Computed values

| Formula | Space group | Theory | Formation energy [eV per atom] |
|---|---|---|---|
| rhombohedral OsIr | R-3m, rhombohedral | r2SCAN | 0.05 |
| Pb3Hf2O10 | P21/c | r2SCAN | -2.06 |
| orthorhombic Ti3Ga2Sn | Immm, orthorhombic | r2SCAN | -0.42 |
| orthorhombic RaSrWO5 | Pnma, orthorhombic | r2SCAN | -2.90 |
| MnCoPtSn | P4/nmm | r2SCAN | -0.36 |
| K2MgSnS4 | I-42m | r²SCAN+rVV10 | -1.26 |
| tetragonal Be2Si2BAs5 | I-42d, tetragonal | r²SCAN+rVV10 | -0.20 |
| AgCu2AsS4 | I-42m | HSE06+D3 | -0.23 |